First-principles data

Zr (P6₃/mmc), oxygen interstitial defect, lowest-energy site, O coordinated by 6 Zr, relative to gas-phase O₂ | r²SCAN (remark: this method missed its lab check on heats of solution) | E_sol (no ZPE): -6.03 eV | ZPE-corrected solution energy: -6.01 eV
gaseous MnH(CO)3⁺, sextet, cation of: tricarbonylhydridomanganese | r²SCAN-D4//ωB97X-D3(BJ) (remark: a ground state's spin is unsure) | ΔE_elec (quartet − sextet): -0.36 eV
Cu₂O(100) with 5.6 bridging OH per 100 Å² (model for the native oxide on copper), full inhibitor layer of acetylacetone (enol) (bound by Hacac + OH* → C5H7O2* + H2O), grafting density 2.8 molecules/nm², 1.43 nm² simulation cell | rev-vdW-DF2//r²SCAN+rVV10 (remark: r2SCAN+rVV10 missed its lab check on layers' densities and losses) | reaction energy per molecule, averaged over the layer: -0.20 eV | reaction energy of re-inserting the least stable molecule into the layer: -0.30 eV
a-SiO₂ (1.4 free OH nm⁻²), etch step (*O)3Si(OH) + HF(g) + HF(g) → (*O)2SiF(OH) + *OH + HF(g) (HF breaking the Si-O back bond, with a second HF as the proton's relay), four-coordinate Si site, Si-O = 1.62/1.64/1.64/1.66 Å in the initial state, 1.66 Å bond dissociates, 1.45 nm² periodic cell | r²SCAN+rVV10 (remark: not checked against measurements; one patch of a glass that a learned potential made; one site of one small amorphous model; the surface is metastable, as it has a lower form) | simultaneous adsorption energy of both reactant molecules (below zero when bound): -1.38 eV | overall reaction energy at the best site identified (reactants and products both separated): -2.32 eV
a-InGaZnO₄ at a low density of 5.53 g/cm³, In atom (with a share of the trapped electrons; neighbours O at 2.08, 2.18 and 2.18 Å; nearest metal In at 2.87 Å; 2.18 Å from the defect) at an O vacancy (charge 0; the missing O was bonded to 3 In and 1 Ga; nearest metals In at 2.2 Å, Ga at 2.2 Å, In at 2.4 Å, In at 2.8 Å and In at 3.0 Å) | r²SCAN ΔSCF (remark: not checked against measurements; a learned potential made the glass) | In 3d chemical shift in binding energy, referenced to the average of all In sites in the defect-free film: 0.56 eV
aqueous conversion of [Pb(HO2)(OH)(H2O)2] (distorted seesaw, singlet, ligand bound by 1 O, protonated at O) to [Pb(HO2)(OH)(H2O)] (trigonal pyramidal, singlet, ligand bound by 1 O, protonated at O), balanced by liquid water; ligand, in any protonation state: peroxide | LC-ωPBE-D3(BJ)/SMD//B3LYP-D4 with no outer waters (remark: not checked against measurements) | standard Gibbs energy difference (products − reactants) at 25 °C: -14.1 kJ/mol
amorphous mixed oxide of indium, gallium and zinc in the atomic proportions 1:2:1, O atom (bonded to 1 In and 2 Ga; 1.65 Å from the defect) at interstitial H (charge +1; as a hydroxyl; nearest metals In at 2.5 Å, Ga at 2.5 Å, In at 2.6 Å, Ga at 3.0 Å and Ga at 3.0 Å) | HSE06 on r²SCAN geometries (remark: such values missed their lab check; a learned potential made the glass; includes a lasting rearrangement of the glass) | ¹⁷O quadrupolar coupling constant C_Q: -2.91 MHz
Y-substituted m-phase HfO₂ (P21/c) with an Y cation fraction of 12.5% and a compensating O-vacancy fraction of 3.12%, Hf₂₈Y₄O₆₂ SQS supercell, one configuration, matched to the polar phase's (001) plane at 0% biaxial strain, own lowest-energy orientation | r²SCAN+rVV10 | average Z*_Born(Y): 3.91 e | average Z*_Born(Hf): 5.06 e | average Z*_Born(O): -2.54 e
AsGa (F4̄3m), substitutional Mg on the Ga site at a perfect screw dislocation, Burgers vector 1/2⟨110⟩, line along ⟨110⟩, core structure: glide set, reconstructed with a double period, one defect per 16.0 Å of line | r²SCAN (remark: this method missed its lab check in Si) | defect–dislocation binding energy at E_F = E_V + 0.14 eV, positive for attraction: 0.58 eV | defect–dislocation binding energy at E_F = E_V + 0.79 eV, positive for attraction: 0.51 eV
atomic H on the Ir(100) surface, 1.7 H atoms/nm², most stable site | rev-vdW-DF2 (remark: this method missed its lab check on pure metals; the real surface reconstructs, unlike this one; not fully relaxed) | E_ads(H) vs. ½ H₂(g) (exothermic if < 0): -0.65 eV
amorphous Al₂O₃ with 7.2 OH groups/nm², surface Al atom (bonded to 6 O; 2.8 Å below the surface's top heavy atom) | r²SCAN on r²SCAN+rVV10 geometries (remark: one small patch, and a learned potential made the glass; the surface is metastable, as it has a lower form) | Al Bader charge (ground state): 2.51 e | net Bader charge of the core-ionized aluminum atom, core-hole charge included: 2.97 e
gaseous PdF3, name: palladium trifluoride | ωB97M-V//ωB97X-D3(BJ) (remark: not checked against measurements) | vertical electron affinity: 4.35 eV | EA_adiab: 4.78 eV | VDE of the anion: 5.10 eV
amorphous mixed oxide of indium, gallium and zinc in the atomic proportions 5:1:6, In atom (bonded to 4 O; 3.43 Å from the defect) at an O vacancy holding one H (charge -1; as H on metal; the missing O was bonded to 2 In and 2 Zn; nearest metals Zn at 1.8 Å, In at 2.0 Å, Zn at 2.3 Å, In at 2.7 Å and In at 3.7 Å) | LAK on r²SCAN geometries (remark: such values missed their lab check, which had only other elements; a learned potential made the glass; it may ionize in a larger cell; metals trap two of the electrons, and in HSE06 such forms are almost never as stable as charge +1; the sign means little, as η is near 1) | C_Q(¹¹⁵In): -222 MHz
H_ad–Ta_W complex, free-standing 2H-phase WSe₂ single layer | HSE06 (remark: the same atoms are lower as another defect; such sites, shapes and spins missed their lab check) | nearest-neighbor distance of the Ta atom (to Se) in the -1 charge state: 2.56 angstrom | q_Bader(Ta), charge state -1: 1.62 e | nearest-neighbor distance of the H atom (to Se) in the -1 charge state: 1.55 angstrom | vertical height of H above the outermost atomic layer of the monolayer, charge state -1: 1.18 angstrom | q_Bader(H), charge state -1: -0.10 e | μ_spin, net, at charge -2: 0.0 μB
pyridine adsorbed on θ-TaN(0001), with a full layer of NH in the places of the next N, adsorbed without dissociation, 1.12/nm² | r²SCAN+rVV10 (remark: an idealized termination) | slab deformation energy: 0.01 eV | adsorbate preparation energy: 0.00 eV | interaction energy of the deformed adsorbate and surface: -0.49 eV | nonlocal dispersion component of E_ads: -0.36 eV
adsorbate-free InP(110), reaction Bi (adatom) + P (top layer) → Bi (top layer) + P (adatom) (an adatom's exchange into the top layer), lateral cell area of 1.47 nm² | HSE06-D3(BJ)//r²SCAN+rVV10 (remark: not checked against measurements; a lower path may exist) | activation energy barrier (E_a): 1.46 eV | reverse barrier: 0.90 eV